First-principles data

At the HSE12 level, the (100) surface plane of magnesium mercury sulfide (MgHg2S3) [No. 36] (film thickness 12.3 Å) shows an E_vac − E_VBM of 6.82 eV. According to r2SCAN+D4+SOC, the (11-20) surface plane of sodium thorium phosphide (Na2ThP2) [No. 164] (film thickness 10.9 Å) has an E_vac − E_VBM of 3.84 eV.